DFT results

thermal ALD growth of Ir on the Ir(211) substrate with consecutive O3 and H2 exposures after each Ir(cod)(MeCp) dose, doses: 10 Pa for 2 s then 100 Pa for 10 s then 100 Pa for 10 s, with 5 s purges, cod: 1,5-cyclooctadiene by a mean-field microkinetic model on optB88-vdW//rev-vdW-DF2 (worse than guessing on published processes) (remark: this model missed its lab check; every site acts as a step edge in the model; the precursor already loosens a ligand as it lands; the model has no sink for the precursor's carbon, so any that stays limits growth; etching; that may be false, as this functional puts deposition too far uphill; the outcome rests on a by-product's vapour pressure, which is very unsure; etching may be this functional's error) => net GPC (Ir, 400 °C) -0.69 atoms/nm²
IrSi thermal ALD (IrCl3 → SiHCl3 → H2 pulse sequence) on IrSi(011) (Si-terminated, b < a < c), doses: 10 Pa for 2 s then 100 Pa for 10 s then 100 Pa for 10 s, with 5 s purges by a mean-field microkinetic model on optB88-vdW//rev-vdW-DF2 (worse than guessing on published processes) (remark: this model missed its lab check; growth from the precursor alone may be false; some by-products' volatility is assumed; saturation is unsure, as dense layers rebuild the surface; unlimited, CVD-like growth from an endless supply of gas, off the film's composition) => net GPC (Ir, 300 °C) 70 atoms/nm², net GPC (Si, 300 °C) 2.8 atoms/nm², net GPC (Ir, 400 °C) 2000 atoms/nm², net GPC (Si, 400 °C) 3.6 atoms/nm²